Formula  Space group  Method  Remark  K/μ  P-wave velocity VP [km/s]  Transverse sound velocity [km/s]  Mean sound velocity vm [km/s]  Debye temperature TD [K]  κ_min [W/mK]
Y3Mg3RhCuGa  P-6, no. 174  r2SCAN  metallic, and in good metals electrons carry most of the heat  2.30  4.68  2.46  2.75  294  0.69
Ti5Fe4Ir  P4/mmm, no. 123  r2SCAN  metallic, and in good metals electrons carry most of the heat  1.21  4.85  3.04  3.35  417  1.1
YbMoO4Cl  P-1  r2SCAN  -  2.44  4.46  2.30  2.57  298  0.76
Y2CoRuGa  Imm2  r2SCAN  metallic, and in good metals electrons carry most of the heat  3.08  4.45  2.12  2.38  264  0.67
SrLa4P5  Immm, no. 71  r²SCAN+rVV10  metallic, and in good metals electrons carry most of the heat  2.06  4.92  2.67  2.98  292  0.62
CrAsS  Pca21  r2SCAN  -  1.48  6.14  3.66  4.05  464  1.1
Ti12In3Al  P4/mmm, no. 123  r2SCAN  metallic, and in good metals electrons carry most of the heat  2.77  5.19  2.56  2.88  325  0.83
Ag2CuF6  P2_1/c, no. 14  r2SCAN  -  3.55  4.09  1.85  2.09  261  0.76